Formula; Space group; Case; Theory; Remark; Surface energy per unit area [J m⁻²]
Sr2CeO4; Pbam; (100) surface, 15.2 Å film; SevenNet-0 (machine-learned potential); -; 0.97
Sr2Pd2Bi3; C2/m; (100) surface plane, thickness t = 5.3 Å; PBEsol; -; 0.54
ScAg8; I4/mmm; (110) surface, 12.2 Å film; LDA (VWN); doubtful: it includes the strain energy of another functional's geometry; 1.20
Cs2NiBr5; I4mm; (100) surface, 18.8 Å film; r²SCAN+rVV10; doubtful: it includes the strain energy of another functional's geometry; 0.20
In2BiTe; Cmcm; (001) surface plane, thickness t = 12.4 Å; HSE06; doubtful: it includes the strain energy of another functional's geometry; 0.12
Pt2CuZn; R-3m; (11-20) surface, 5.5 Å film; MACE-MPA-0 (machine-learned potential); -; 1.51
Sc2S3; Fddd; (001) surface plane, thickness t = 21.8 Å; r²SCAN+D3(BJ); -; 0.78
Mn4AuC2As; P-6m2; (11-20) surface plane, thickness t = 5.9 Å; MACE-MPA-0 (machine-learned potential); -; 1.54
KAgF6; R-3m; (11-20) surface, 3.8 Å film; HSE06; -; 0.07
BaAg2Sb2; P4/nmm; (110) surface, 4.8 Å film; r²SCAN+SOC; -; 0.57
Nb2O3; C2/c; (001) surface plane, thickness t = 9.2 Å; SevenNet-l3i5 (machine-learned potential); -; 1.28
SrGaAlSe4; P4/nbm; (101) surface plane, thickness t = 7.2 Å; BEEF-vdW; doubtful: it includes the strain energy of another functional's geometry; 0.58
Pd8Sn; I4/mmm; (110) surface plane, thickness t = 5.9 Å; HSE06; doubtful: it includes the strain energy of another functional's geometry; 1.43
TiRuPtAl; P4mm; (110) surface plane, thickness t = 8.9 Å; HSE06; doubtful: it includes the strain energy of another functional's geometry; 1.74
CoGa2Al6; Immm; (100) surface plane, thickness t = 8.2 Å; r2SCAN; -; 1.28
CrRh3; I4/mmm; (100) surface plane, thickness t = 7.5 Å; MACE-MPA-0 (machine-learned potential); -; 2.27